First-principles data

LaBiSc2O6 (R32) (on the lattice of LaBiAl2O6) was studied in DFT-PBEsol, where its directional harmonic mean hole mass ⟨1/mh*⟩⁻¹ equals 1.708 m_0.